Simulation summary

Ge6SeS5 (Cm) | rVV10 (remark: doubtful: it relaxed to a cell whose proportions differ from the given one's by over 8%) | hole effective mass (harmonic mean over directions): 0.681 mₑ | Hill-averaged shear modulus G<sub>H</sub>: 18.60 GPa | VRH-averaged elastic modulus E: 46.76 GPa | highest Γ-point phonon frequency of the simulation cell: 316.1 1/cm | GeSe–GeS mixing energy (R-3m endmembers as reference): 0.935 meV/atom | VRH Poisson's ratio: 0.257
MgSc<sub>2</sub>CAs (P4/mmm) | r²SCAN (remark: without LO-TO splitting) | highest phonon wavenumber at q = 0 (without LO–TO splitting): 687 1/cm